At the HSE06 level, Sc replacing Y in YAl3N4 (yttrium aluminum nitride) (Cm) (chemically ordered alloy) (remark: this charge state isn't settled) shows a d_NN(Sc–N) at q = +1 of 2.00 Å, a Sc dopant offset from the lattice site at q = +1 of 0.04 Å, a d_NN(Sc–N) at q = 0 of 2.00 Å and a Sc dopant offset from the lattice site at q = 0 of 0.01 Å.
At the DD-RSH-CAM level, Sc replacing C in Si2CN4 (Aea2) (remark: this charge state isn't settled) shows a d_NN(Sc–N) at q = -5 of 1.90 Å and a Sc dopant offset from the lattice site at q = -5 of 1.51 Å.